With ωB97X-D3(BJ), we obtain for gaseous V(NtBu)I3⁻ (doublet, anion of: (tert-butylimido)triiodovanadium) a distance between the vanadium and nitrogen atoms of 1.601 Å, a r(V-I) (center to ligand) of 2.611 Å, a narrowest I–V–I angle of 106 °, a widest I–V–I angle of 121 °, a smallest angle between V–I and V–N bonds at the same V atom of 100 ° and a largest angle subtended at V by I and N of 111 °.